DFT results

According to r2SCAN+rVV10, C20H15OPS2 (P-1, triclinic) has an energy above hull of 188 meV/atom, a cohesive energy of 5.20 eV/atom and a density of 1.49 g/cm³.